DFT results

With vdW-DF-C09, we obtain for the (010) face of ZnSnPSb (Cc) (t_film = 12.7 Å) (remark: doubtful: it includes the strain energy of another functional's geometry) a surface formation energy of 0.74 J m-2.
With BEEF-vdW, we obtain for the (10-10) face of YbPdPb (P-62m) (t_film = 6.8 Å) (remark: doubtful: it includes the strain energy of another functional's geometry) a surface formation energy of 0.82 J m-2.